V2Te3S, nanosheet / PW91 / N(E) within ~0.2 eV of EF: 0.427 states/eV per atom / spin polarization near EF: -19.59 % / largest on-site spin moment: 0.827 μ_B
HfVN2 in P-6m2, hexagonal, at the lattice parameters of HfTaN2 / r²SCAN / N(E) within ~0.2 eV of EF: 0.474 states/eV per atom / ⟨vF⟩: 2.929 10⁵ m/s
InGaSb2 in R-3m, rhombohedral / PBE+D4 / N(E) within ~0.2 eV of EF: 0.571 states/eV per atom / ⟨vF⟩: 9.031 10⁵ m/s
Cu in Fm-3m / GGA-PBEsol / N(E) within ~0.2 eV of EF: 0.297 states/eV per atom / ⟨vF⟩: 10.95 10⁵ m/s / arithmetic mean of the Voigt and Reuss shear moduli: 59.35 GPa / isotropic Young's modulus in the Voigt–Reuss–Hill (VRH) scheme: 159.4 GPa / C11: 208.8 GPa / C44: 93.23 GPa [expt.: shear modulus = 48.3 GPa (293 K, isotropic aggregate), Young's modulus = 124 GPa (wire), C11 = 168.4 GPa (single crystal, 300 K, adiabatic), C44 = 75.7 GPa (single crystal, 298 K)]
Fe2CoPt3Ni2 in Pmm2 / SCAN / N(E) within ~0.2 eV of EF: 0.391 states/eV per atom / spin polarization near EF: -30.60 % / largest on-site spin moment: 3.396 μ_B
Cr3Si-type Mo3Os / r²SCAN / N(E) within ~0.2 eV of EF: 0.966 states/eV per atom
ZrHf3Si4 in Pmmm, orthorhombic / GGA-PBEsol / N(E) within ~0.2 eV of EF: 0.434 states/eV per atom
VMoN2 in P63/mmc, hexagonal, -0.8% biaxial strain parallel to (0001) / GGA-PBE / N(E) within ~0.2 eV of EF: 0.297 states/eV per atom / strain energy: 2.776 meV per atom / mean in-plane stress (negative in compression): -5.959 GPa
bismuth nickel oxide (BiNiO3) in R3c, rhombohedral, +1.6% biaxial strain in (0001), no Poisson relaxation / GGA-PBEsol / N(E) within ~0.2 eV of EF: 0.514 states/eV per atom / strain energy: 6.376 meV per atom / mean in-plane stress (negative in compression): 5.958 GPa
platinum monosilicide (PtSi) in Pm-3m, cubic, external pressure of 12 GPa / GGA-PBEsol / N(E) within ~0.2 eV of EF: 0.300 states/eV per atom / ⟨vF⟩: 10.82 10⁵ m/s / ΔH relative to Pnma: 394.8 meV per atom
HfTiN2 in P4/mmm, tetragonal, -1% biaxial strain parallel to (100) / revPBE / N(E) within ~0.2 eV of EF: 0.387 states/eV per atom / ⟨vF⟩: 7.736 10⁵ m/s
PtAgCuAl in Pmmm, orthorhombic, -1% [010] uniaxial strain / optB88-vdW / N(E) within ~0.2 eV of EF: 0.375 states/eV per atom / ⟨vF⟩: 7.314 10⁵ m/s / strain energy: 0.251 meV per atom / uniaxial stress (tension positive): -0.551 GPa